Simulation summary

- Mo(110) (clean surface), surface Mo atom (bonded to 10 Mo, and to C and Co of the adsorbate; 0.1 Å above the adsorbate-free surface's top heavy atom; one of 2 alike) beside intact adsorbed CoCp2, θ = 0.89 nm⁻²: r2SCAN+rVV10 (remark: partly dissociated, with a bond stretched by over 18%) d$_{min}$(Mo–Mo) 2.64 Å, d$_{max}$(Mo–Mo) 3.34 Å, Mo–C bond length to the adsorbate 2.51 Å, Mo–Co bond length to the adsorbate 2.53 Å